Computed values

1. AlB2-type YSi$_2$(10-10) on a BaO(100) substrate: r²SCAN+rVV10 shortest interatomic distance across the interface 1.84 Å, dipole potential step across the interface 3.64 eV
2. Fm-3m Co2FeAl(110) on Pnma MoO3(100): r²SCAN+rVV10 shortest interatomic distance across the interface 1.82 Å, dipole potential step across the interface -1.74 eV
3. P4/mbm V3B2(100) on Pn-3m SiC2N4(100): r²SCAN+rVV10 shortest interatomic distance across the interface 1.50 Å
4. P6/mmm ThNi2(10-11) on P63mc AlN(10-10): r²SCAN+rVV10 shortest interatomic distance across the interface 2.35 Å, dipole potential step across the interface -0.653 eV